Formula  Space group  Case  Theory  Remark  Density of electronic states g(E) within roughly 0.4 eV on either side of the Fermi level [states/eV per atom]
Mo2ZnO4  P-1, #2  neutral zinc vacancy, 42-atom cell  PBEsol  doubtful: this method may have relaxed the cell to another structure than the given one  0.373
In6GaTe6Se  Cm, #8  neutral tellurium vacancy (site 4 of 6), 42-atom cell  LDA  -  0.370
Pd3Au4AgSn8  P-3m1  -  optB88-vdW  -  0.383
PtTe2  P-3m1, #164  rhenium dopant on a platinum site, 1 in 9  HSE06  -  0.293
LaGa2  Fd-3m, #227  -  r2SCAN  -  0.487
Mg2Pt9Ni  P4/mmm, #123  zinc dopant on a magnesium site, 1 in 8  PBEsol  -  0.959
NiCu8Al3  C2, #5  -  PBEsol  -  0.353
Hf2TiNbSi8  Pm, #6  -  rev-vdW-DF2  -  0.364